First-principles data

1. gas-phase dissociative electron attachment e⁻ + Ge(SMe)4 → Ge(SMe)3⁻ + SMe: PBE0-D3(BJ)//ωB97X-D3(BJ) (remark: not checked against measurements) minimum energy thermochemically required for the reaction at 0 K 0.51 eV
2. gaseous IrCl2Br, name: bromodichloroiridium: ωB97X-D3(BJ) centre-to-ligand Ir–Cl distance 2.182 angstrom, d(Ir–Br) 2.311 angstrom, Br–Ir–Cl interatomic angle 103 °, Cl-Ir-Cl bond angle 155 °
3. elementary step CHCHC(CC)CHCHCC* + O* → CCHC(CC)CHCHCC* + OH* on Ru(0001): harmonic transition-state theory on r²SCAN+rVV10//rev-vdW-DF2 (remark: the same calculation in rev-vdW-DF2 missed its lab check on barriers) log10 of the forward rate constant in s⁻¹ at 200 °C, per site at unit coverages -1.5, log10 of the forward rate constant in s⁻¹ at 300 °C, per site at unit coverages 1.1, log10 of the forward rate constant in s⁻¹ at 400 °C, per site at unit coverages 2.9, log10(k_rev/s⁻¹) at 300 °C, per site at unit coverages 4.5
4. bare (110)-oriented molybdenum surface, ordered monolayer of the carboxylic acid C9H18O2 (R-COOH → RCOO* + ½ H2, R = octyl): rev-vdW-DF2 (remark: this kind of calculation missed its lab check; at one density or more, a carboxylate has bent over, and binds through its carbon too) SAM packing density with the lowest energy per adsorbate (3.58 vs 4.09 vs 4.77) 3.58 molecules/nm²